According to DFT (r2SCAN), a C vacancy (V_C) in 4H-carborundum (in its lowest form at each charge) (remark: not checked against measurements) has an Ω_rel for q = +2 with EF at the valence-band maximum of 0.1 Å3, an Ω_rel for q = +2 with EF at the conduction-band minimum of 0.9 Å3, a dΔE_f/dε for (001) in-plane biaxial strain (positive in tension), q = +2, εF = 0 at the VBM of -58 meV/% and a strain derivative of the defect formation energy under uniaxial tension along [100], charge state +2, Fermi level at the VBM of -23 meV/%.